Calculated properties

r2SCAN gives an O atom (bonded to 3 Ga and 1 Zn; to 3 Ga without the defect; 2.61 Å from the defect) at an O vacancy holding one H (charge +1; as H on metal; the missing O was bonded to 2 Ga and 1 Zn; nearest metals Ga at 1.8 Å, Zn at 2.0 Å, Ga at 2.5 Å, Zn at 3.1 Å and Ga at 3.3 Å) in amorphous Ga-Zn-O with Ga:Zn = 2:1 (remark: such values missed their lab check; a learned potential made the glass) a ¹⁷O NMR quadrupolar coupling parameter C_Q of 3.21 MHz and an EFG tensor asymmetry of 0.56.

r2SCAN ΔSCF on r2SCAN+rVV10 geometries predicts that an O atom (in C4H12HfO4; bonded to C and Hf, and to Si of the surface; one of 2 alike) of reacted Hf(OMe)4 (turned into C4H12Cl2HfO4 (with Cl2 from the slab, on Si)) on Si(100)-(2×1), with one Cl on each dimer atom (coverage 0.85 per nm²) (remark: its lab check passed, but had no case like this; other products may be lower) has a BE(O 1s) relative to E_vac of the surface prior to adsorption (single-line experimental calibration) of 537.91 eV.

r2SCAN gives a Ga atom (bonded to 5 O; 3.89 Å from the defect) at an O vacancy holding one H (charge -1; as H on metal; the missing O was bonded to 1 In and 3 Zn; nearest metals Ga at 1.5 Å, In at 1.8 Å, Zn at 2.5 Å, Zn at 2.6 Å and Zn at 3.3 Å) in amorphous mixed oxide of indium, gallium and zinc in the atomic proportions 1:1:4 (remark: such values missed their lab check; a learned potential made the glass; metals trap two of the electrons, and in HSE06 such forms are almost never as stable as charge +1) a C_Q(⁷¹Ga) of -15.6 MHz and an EFG tensor asymmetry of 0.24.

HSE06 (partly with r2SCAN force constants) + T-matrix and Boltzmann transport gives a W dopant on a Si site in 3C-silicon carbide (F-43m, No. 216) (charge +2, no free-carrier scattering, 1e20 defects/cm³) (remark: the same calculation in r2SCAN missed its lab check on dopants that give free carriers; the defect's scattering is probably a little low; from a small supercell, whose images affect the defect strongly) a lattice thermal conductivity (T = 300 K, boundary mean free path Λ_b = 20 nm) of 29.3 W/(m K), a lattice thermal conductivity (T = 300 K, boundary mean free path Λ_b = 100 nm) of 59.8 W/(m K) and a lattice thermal conductivity (T = 300 K, boundary mean free path Λ_b = 1000 nm) of 87.3 W/(m K).

r2SCAN+rVV10 on rescaled r2SCAN geometries gives the V_N–H complex in tantalum mononitride (TaN) (P-62m, No. 189) (H next to 5 Ta and 2 N, including the vacancy's formation, H taken from H2 gas, removed N referred to the pure element) (remark: not checked against measurements) a heat of solution without zero-point correction of 4.00 eV and a ZPE-corrected solution energy (ZPE from r2SCAN) of 4.05 eV.

B2GP-PLYP-D3(BJ)//ωB97X-D3(BJ) gives dissociative ionization of gas-phase ReO2Cl2 by electron impact to give ReO2Cl⁺ + Cl + 2e⁻ (remark: not checked against measurements) a thermochemical threshold E_th(0 K) of 12.95 eV.

r2SCAN+rVV10 gives a free-standing (001) slab of polar orthorhombic (Pca21) HfO2 with 12 cation layers (polar axis c, bare, faces named by its polarization as cut) (remark: not checked against measurements; the film left that phase as it relaxed, and what it became depends on the search; the phase may yet survive in DFT; a lower form may have been missed) a ⟨d_M–O⟩ for μ_2-O at the negative polar surface of 2.01 Å, a mean net atomic charge from Bader analysis for oxygen bonded to 2 cations on the face at the negative end of the polarisation of -1.27 e, a ⟨d_M–O⟩ for μ_3-O at the negative polar surface of 2.08 Å and a mean net atomic charge from Bader analysis for oxygen bonded to 3 cations on the face at the negative end of the polarisation of -1.31 e.

harmonic transition-state theory on rev-vdW-DF2 predicts that the reaction CH2CHC* + O* → CH2CC* + OH* on the Ir(211) surface (remark: this method missed its lab check on barriers) has a common logarithm of the rate constant of the forward reaction in s⁻¹ per site, at 200 °C and unit coverages of -3.7, a common logarithm of the rate constant of the forward reaction in s⁻¹ per site, at 300 °C and unit coverages of -0.7, a common logarithm of the rate constant of the forward reaction in s⁻¹ per site, at 400 °C and unit coverages of 1.4 and a log10 of the site-normalized backward rate constant in s⁻¹ at unit coverages, 300 °C of -1.7.

LAK on r2SCAN geometries predicts that InAs:Zn (F-43m, N_Zn = 5.6×10²⁰ cm⁻³, 3.12% of In sites) (periodic array of neutral dopants, at the undoped r2SCAN+rVV10 lattice, no spin-orbit coupling) (remark: the same calculation in HSE06 missed its lab check) has a rigid-band blue shift of the absorption edge of the undoped host at the same hole density of 0.353 eV, a rigid-band optical mass of the undoped host at the same hole density of 0.490 m_e and a rigid-band unscreened plasma energy of the pristine host at equal hole density of 1.25 eV.

r2SCAN gives GaAs (F-43m) with Sn on 3.7% of the Ga sites (8.1×10²⁰ cm⁻³) (periodic array of neutral dopants, at the undoped r2SCAN lattice, no spin-orbit coupling) (remark: not checked against measurements) an E_F − E_C (rigid-band approximation, undoped host at the same electron concentration) of 0.783 eV and a rigid-band DOS at E_F of the host at the same n-type carrier concentration of 3.8e+21 per eV per cm³.

HSE06-D3(BJ)//r2SCAN+rVV10 predicts that the etch step (*Ge)GeF3 + HF(g) → *GeH + GeF4(g) (HF breaking the last Ge-Ge back bond; once the site has reacted with 2 HF) on H/Ge(111) at a coverage of one H on every top-layer Ge atom (1.25 nm² cell) (remark: not checked against measurements) has a reactant adsorption energy (negative if bound) of -0.35 eV and an E(separated products) − E(separated reactants) at the best site found of 0.24 eV.

transition-state theory on r2SCAN+rVV10 gives the reaction Hf(NMe2)4 → C8H23HfN4* + H* (by C-H scission, on the surface's metal atoms; Hf(NMe2)4 = tetrakis(dimethylamido)hafnium) at a full inhibitor layer of acetic acid (bound by AcOH → C2H3O2* + ½ H2; 5.6 per nm²) on pristine (100) surface of TiN (1.78 nm² cell, gas at 10 Pa) (remark: not checked against measurements; from a constrained structure, not a true saddle; its electronic state is in doubt; with estimated vibrations) an Arrhenius activation energy of the reaction from the adsorbed state at 250 °C of 2.97 eV, a log10(A / s⁻¹) for the reaction from the adsorbed state at 250 °C of 7.8 and a log10(k/s⁻¹) from the adsorbed state at 250 °C of -20.8.

PBEsol + non-self-consistent spin-orbit coupling on rescaled r2SCAN geometries gives a free-standing 0.64 nm diameter [100] nanowire of Rh (Fm-3m) (9 atoms per repeat, 300 K, current along the wire) (remark: not checked against measurements; functionals differ widely on its moments; very sensitive to the Fermi level) a G_ball of 2.86 G₀, a conductance per unit cross-section in the ballistic limit of 0.690 ×10¹⁵ S/m², a per-area ballistic conductance ratio (G/A)/(G/A)_bulk of 0.294 and an electrical conductivity normalized to the bulk value for the same constant relaxation time of 0.0499.

PBEsol + transition-state theory with r2SCAN vibrations predicts that a single Si vacancy at the mixed Pd/Si-terminated Pd2Si(11-21) surface (Fe2P type) (top atoms shifted to the lowest form found in the cut's own cell) (remark: the same calculation in r2SCAN missed its lab check on pure metals' adatoms; the vibrations may not be converged with the k-points; a lower path may exist; may depend on the cell's size; the crystal distorts easily, so it may depend on the cell; may be far off, as the crystal is nearly unstable; an unusually large prefactor, for which the harmonic approximation is untested) has a decimal logarithm of the defect diffusivity in cm²/s for surface migration along [11-2] at 300 °C of -20.5, a log10(δD_s / cm³ s⁻¹) at 100 °C along [11-2], stoichiometric crystal of -52.4, a log10(δD_s / cm³ s⁻¹) at 300 °C along [11-2], stoichiometric crystal of -36.8 and a log10(δD_s / cm³ s⁻¹) at 400 °C along [11-2], stoichiometric crystal of -32.4.

CCSD(T)//ωB97X-D3(BJ) gives the electron-induced loss of a singly charged bromine cation from gas-phase AlBrI leaving neutral AlI and 2 free electrons (remark: not checked against measurements) a thermochemical threshold E_th(0 K) of 14.03 eV.

RPBE//rev-vdW-DF2 gives Al(CH3CH(CH3)O)(C2H5)2* on Al-terminated γ-TiAl(110) (remark: the same calculation in rev-vdW-DF2 missed its lab check; some starts fell apart, so it may be short-lived) an E_ads (negative if bound) of -0.61 eV and a formation energy referenced to solid Al and gas-phase CH4, H2O and H2 of 4.59 eV.